First-principles data

Calculations on P-3m1 Mg3Sb2(0001) on P-3m1 La2O2S(0001), fit 2 with r²SCAN+rVV10 yield a work of separation of 0.858 J/m², a shortest distance across of 1.98 Å and an interface dipole of 0.886 eV.

With r²SCAN+rVV10, we obtain for a film of MgO(100) (Fm-3m) on AlN(10-10) (P6_3mc) a work of separation of 1.39 J/m², a shortest distance across of 1.83 Å and an interface dipole of -1.55 eV.

Calculations on a film of CdTe(110) (F-43m) on BAs(110) (F-43m) with r²SCAN+rVV10 yield a work of separation of 0.727 J/m², a shortest distance across of 2.38 Å and an interface dipole of -0.739 eV.

With r²SCAN+rVV10, we obtain for a film of Si(110) (Fd-3m) on GeSe(001) (Pnma) a work of separation of 1.35 J/m², a shortest distance across of 2.35 Å and an interface dipole of 0.667 eV.

Calculations on a film of CdGeAs2(110) (I-42d) on ZnSnAs2(110) (I-42d) with r²SCAN+rVV10 yield a work of separation of 1.47 J/m², a shortest distance across of 2.46 Å and an interface dipole of -0.0316 eV.

With r²SCAN+rVV10, we obtain for P-3m1 La2O3(01-11) on P63/mmc MoSe2(0001), fit 2 a work of separation of 0.388 J/m², a shortest distance across of 2.85 Å and an interface dipole of -0.237 eV.

With r²SCAN+rVV10, we obtain for a film of ZnSe(110) (F-43m) on MgTe2(110) (Pa-3) a work of separation of 0.479 J/m², a shortest distance across of 2.63 Å and an interface dipole of 0.320 eV.

Calculations on a film of Nb3Te(100) (Pm-3n) on TiO2(112) (I4_1/amd) with r²SCAN+rVV10 (remark: this method failed a lab check: work of separation) yield a work of separation of 2.48 J/m².

Calculations on a film of LaOCl(001) (P4/nmm) on PbS(100) (Fm-3m), fit 2 with r²SCAN+rVV10 yield a work of separation of 0.271 J/m², a shortest distance across of 3.35 Å and an interface dipole of 0.000225 eV.

Calculations on P4mm BaTiO3(100) on Pa-3 MgSe2(100) with r²SCAN+rVV10 yield a work of separation of 0.658 J/m², a shortest distance across of 1.99 Å and an interface dipole of -0.694 eV.

With r²SCAN+rVV10, we obtain for a film of PrBr3(10-10) (P6_3/m) on MoSe2(0001) (P6_3/mmc) a work of separation of 0.183 J/m², a shortest distance across of 3.57 Å and an interface dipole of -0.0674 eV.

With r²SCAN+rVV10, we obtain for a film of BaF2(111) (Fm-3m) on Er2O2Se(0001) (P-3m1) a work of separation of 0.632 J/m², a shortest distance across of 2.16 Å and an interface dipole of -1.23 eV.

With r²SCAN+rVV10, we obtain for Fm-3m Li2O(111) on P-3m1 Ba5Nb4O15(0001) a work of separation of 1.04 J/m², a shortest distance across of 1.88 Å and an interface dipole of 1.12 eV.

With r²SCAN+rVV10, we obtain for a film of La2O2S(0001) (P-3m1) on Ge2As2Te5(0001) (P-3m1) a work of separation of 0.437 J/m², a shortest distance across of 3.26 Å and an interface dipole of -0.272 eV.

Calculations on a film of CoB(210) (Pnma) on Cu(100) (Fm-3m) with r²SCAN+rVV10 yield a work of separation of 3.44 J/m², a shortest distance across of 2.01 Å and a contact potential of 0.822 eV.

Calculations on a film of CrB(111) (Cmcm) on VB(111) (Cmcm) with r²SCAN+rVV10 yield a work of separation of 7.12 J/m², a shortest distance across of 1.78 Å and a contact potential of 0.395 eV.

With r²SCAN+rVV10, we obtain for Fm-3m KF(100) on P21 HfZrO4(001) [ferroelectric hafnia (100)] a work of separation of 0.887 J/m², a shortest distance across of 2.17 Å and an interface dipole of -3.12 eV.

With r²SCAN+rVV10, we obtain for a film of TaC(100) (Fm-3m) on MoP2(010) (Cmc2_1) a work of separation of 1.45 J/m², a shortest distance across of 2.60 Å and a contact potential of -1.24 eV.

Calculations on a film of LaOF(100) (P4/nmm) on Nd2O2Se(01-11) (P-3m1), fit 3 with r²SCAN+rVV10 yield a work of separation of 0.991 J/m², a shortest distance across of 2.34 Å and an interface dipole of -1.43 eV.

With r²SCAN+rVV10, we obtain for Pmmn Cu3Ge(100) on P42/mnm ZnF2(100) (remark: this method failed a lab check: work of separation) a work of separation of 0.573 J/m².

Calculations on bilayer Ta2PtSe6 with r²SCAN+rVV10 (remark: this method failed a lab check: work of separation) yield a work of separation of 0.344 J/m².

With r²SCAN+rVV10, we obtain for a film of Ar(110) (Fm-3m) on TiO2(101) (I4_1/amd) a work of separation of 0.175 J/m², a shortest distance across of 3.18 Å and an interface dipole of -0.324 eV.

Calculations on Imma Zn2SnO4(100) [spinel (110)] on P42/nmc ZrO2(100) with r²SCAN+rVV10 yield a work of separation of 2.06 J/m², a shortest distance across of 1.99 Å and an interface dipole of 1.52 eV.

With r²SCAN+rVV10, we obtain for a film of ZnF2(110) (P4_2/mnm) on AlP(110) (F-43m) a work of separation of 1.53 J/m², a shortest distance across of 1.73 Å and an interface dipole of 0.411 eV.

Calculations on BL Nb3GeTe6 with r²SCAN+rVV10 (remark: this method failed a lab check: work of separation) yield a work of separation of 0.360 J/m².

Calculations on a film of GeO2(110) (P4_2/mnm) on ZnSe(110) (F-43m) with r²SCAN+rVV10 yield a work of separation of 0.283 J/m², a shortest distance across of 2.19 Å and an interface dipole of -0.266 eV.

Calculations on a film of CaF2(110) (Fm-3m) on Cu3VSe4(110) (P-43m) with r²SCAN+rVV10 yield a work of separation of 0.614 J/m², a shortest distance across of 1.94 Å and an interface dipole of -0.846 eV.

With r²SCAN+rVV10, we obtain for a film of Zr3GeO8(001) (I-42m) on GeAsSe(001) (Pnna) a work of separation of 0.484 J/m², a shortest distance across of 3.04 Å and an interface dipole of 0.759 eV.

With r²SCAN+rVV10, we obtain for a film of TlAgTe(001) (Pnma) on Ga2O3(0001) (R-3c) a work of separation of 0.895 J/m², a shortest distance across of 2.49 Å and an interface dipole of -0.903 eV.

Calculations on P-3m1 PtSe2(0001) on P3121 Se(10-10) with r²SCAN+rVV10 (remark: this method failed a lab check: work of separation) yield a work of separation of 0.299 J/m².

With r²SCAN+rVV10, we obtain for a film of GaSb(110) (F-43m) on Ba4Ta2O9(10-10) (P6_3/m) a work of separation of 0.602 J/m², a shortest distance across of 1.92 Å and an interface dipole of 2.31 eV.

With r²SCAN+rVV10, we obtain for P-6m2 TaN(10-11) on Cmcm YGe(001), fit 3 a work of separation of 3.37 J/m², a shortest distance across of 2.71 Å and a contact potential of 1.12 eV.